Simulation summary

crystal  system  theory  remark  classical capture barrier from the configuration-coordinate curves (electron capture at charge +3) [eV]  Marcus capture barrier (electron capture at charge +3) [eV]
baddeleyite-type hafnium(IV) oxide  N_O-N_O complex, at O sites with 3 Hf neighbors (average 2.08 Å) and 3 Hf neighbors (average 2.08 Å), spin moment 1 μB in the +3 charge state and 2 μB in the +2 charge state, with the +3 charge state in a metastable structure  HISS  it has rearranged away from the named sites; the spin is unsure; such barriers missed their lab check, and real ones can be far lower  1.45  1.25